Calculated properties

SiO₂ in the amorphous state, reaction Si-O + HBr → Si-Br + H-O of one molecule with one Si-O bond, one 1.61 Å bond taken as typical, in a 158° Si–O–Si linkage with 4 O on the attacked Si and 2 Si on the leaving-group O, reactant state with the molecule nearby by r²SCAN+rVV10 (remark: a learned potential made the glass) => distance between the attacked Si and the leaving O 1.61 Å, r(Si_attacked–Br_molecule) 6.40 Å, Br–H distance (Br from the molecule, H the transferred atom) 1.43 Å, r(leaving O···transferred H) 4.29 Å
amorphous organosilicate dielectric (SiCOH) averaging 0.33 methyl groups per silicon atom (simulated as Si₃₀C₁₀O₅₅H₃₀), reaction Si-O + NH3 → Si-NH2 + H-O of one molecule with one Si-O bond, final state, one representative site with initial d(Si–O) = 1.6 Å and ∠Si–O–Si = 153°, attacked Si neighbors 4 O, leaving O neighbors 2 Si by r²SCAN+rVV10 (remark: the glass is a bond-switching model) => distance between the attacked Si and the leaving O 3.18 Å, r(Si_attacked–N_molecule) 1.71 Å, N–H distance (N from the molecule, H the transferred atom) 1.60 Å, r(leaving O···transferred H) 1.02 Å